DFT results

[r2SCAN] a-In2O3, O atom (bonded to 3 In at 2.05 to 2.14 Å), defect-free, melt-quenched sample 3 (remark: such values missed their lab check; a learned potential made the glass): ¹⁷O NMR quadrupolar coupling parameter C_Q = 3.36 MHz, quadrupolar asymmetry = 0.08
[HSE06-D3//r2SCAN+rVV10] SF4 on fluorinated alpha-Al2O3(0001) with 15.3 bridge-bonded F per nm², intact molecule, surface coverage 0.73 nm^-2 (remark: not checked against measurements): adsorption energy, negative when adsorption is favourable = -0.27 eV
[harmonic transition-state theory on optB88-vdW//rev-vdW-DF2] reaction Ru(cymene)(chd)* → Ru(chd)* + cymene* on Ru(0001) precovered with 10.1 H per nm², 1.59 nm² cell, chd: 1,3-cyclohexadiene, cymene: p-cymene (remark: the same calculation in rev-vdW-DF2 missed its lab check on clean surfaces' barriers; the search may have missed a lower arrangement of the layer; the path may rise further; any barrier to entering the layer is left out; only an estimate, as no saddle converged; may be too fast, as any rise to the separated fragments isn't counted): decadic logarithm of the reactive sticking coefficient at 300 °C in the absence of blocking by the layer = -1.1
[ωB97M-V//r2SCAN+rVV10] a-HfO2 with a surface OH coverage of 6.7 per nm², reaction Hf(NMe2)4 → HfC8H24N4(H)* (in which the surface's O-H bond parts, with what it took from the surface in brackets; Hf(NMe2)4 = tetrakis(dimethylamido)hafnium) at a full inhibitor layer of methoxytrimethylsilane (bound by SiMe3(OMe) + H* → SiC3H9* + CH4O; 2.5 per nm²), less one molecule per cell,, 1.19 nm² supercell (remark: not checked against measurements; one patch of a glass that a learned potential made): reaction energy with the products still adsorbed, referenced to the separated reactants = -1.53 eV
[r2SCAN] amorphous InGaZnO_x (In/Ga/Zn molar ratio 10/1/1), O atom (bonded to 2 In and 1 Ga; 2.96 Å from the defect) at interstitial H (charge +1; as a hydroxyl; nearest metals In at 2.6 Å, In at 2.6 Å, Ga at 2.7 Å, In at 3.1 Å and Zn at 3.2 Å) (remark: such values missed their lab check; a learned potential made the glass): ¹⁷O NMR quadrupolar coupling parameter C_Q = 5.18 MHz, quadrupolar asymmetry = 0.44
[RPBE//r2SCAN+rVV10] bare buckled-dimer Si(100), p(2×2) cell, following bromine adsorption to 6.8 × 10¹⁴ cm⁻², removal of one surface atom as SiBr(g), 1.18 nm² surface cell (remark: not checked against measurements; an upper bound): energy cost of removal at the easiest site found, with any ligands abstracted from the surface = 4.84 eV
[LAK on r2SCAN geometries] a-Ga2O3, Ga atom (bonded to 5 O at 1.86 to 2.01 Å), defect-free, melt-quenched sample 4 (remark: such values missed their lab check; a learned potential made the glass; the sign means little, as η is near 1): quadrupole interaction constant C_Q of the ⁷¹Ga nucleus = 3.4 MHz
[scalar-relativistic CCSD(T)] isolated neutral N–Ba atom pair, head-on approach along the lowest potential curve found, at the stated c.m. energy (remark: not checked against measurements): internuclear separation at closest approach for E = 1000 eV = 0.4605 Å